DFT results

Q: What does PBEsol give for PdAuCu4Al6 (space group I4/mmm) (remark: doubtful: the cell and its end members may not have kept one structure)?
A: The excess enthalpy over a mechanical mixture of P4/mmm PdCu2Al3 and P4/mmm AuCu2Al3 is 3.947 meV/atom.